DFT results

## AgCu2Pt (space group P2/m)
SevenNet-0 (machine-learned potential) results
formation energy: 0.0 eV/atom